Compound, Symmetry, Theory, Volume [Å³ per atom]
Ca3Al3Si2TaO14, P321, BEEF-vdW, 12.4